Computed values

| crystal | symmetry | method | result |
|---|---|---|---|
| RuCoMgSb | F4̄3m, cubic | r2SCAN meta-GGA | theoretical density 8.59 g/cc; decomposition energy ΔE_d (compound minus competing phases) 198 meV atom⁻¹; E_coh per atom 3.89 eV/atom; density of states at the Fermi level 0.23 per eV per atom |
| Rb4NiO5 | P-1 | r2SCAN+U | theoretical density 3.81 g/cc; decomposition energy ΔE_d (compound minus competing phases) 54 meV atom⁻¹ |
| Cu₂RbBr₃ | Cmcm, orthorhombic | HSEsol | volume 27.8 Å³/atom |
| Mo₂Pr₂O₇ | I4₁/a, tetragonal | r2SCAN+U | formation enthalpy -2.86 eV/atom |
| SnHgSr | P6₃mc, hexagonal | r2SCAN meta-GGA | theoretical density 7.70 g/cc; decomposition energy ΔE_d (compound minus competing phases) -33 meV atom⁻¹; E_coh per atom 2.48 eV/atom; density of states at the Fermi level 0.08 per eV per atom |
| PbF4 | I41/a | HSE06 hybrid DFT | computed E_g^dir 3.60 eV |
| LaIrP | I41md | r2SCAN meta-GGA | magnetic moment per atom 0.00 Bohr magnetons per atom |
| RbBO₄H₄ | I4̄, tetragonal | r2SCAN+rVV10 | magnetic moment per atom 0.00 Bohr magnetons per atom |
| Pb₂OF₂ | P4₂/mcm, tetragonal | HSE06 hybrid DFT | formation enthalpy -1.86 eV/atom |
| BOF | Pmn21 | r2SCAN meta-GGA | magnetic moment per atom 0.00 Bohr magnetons per atom |
| GaZn₂SbN₄ | Pmn2₁, orthorhombic | r2SCAN+D4 | volume 12.3 Å³/atom |
| calcium metatantalate | C2/c, monoclinic | DFT (PBE) | theoretical density 6.99 g/cc; decomposition energy ΔE_d (compound minus competing phases) 88 meV atom⁻¹; E_coh per atom 7.03 eV/atom |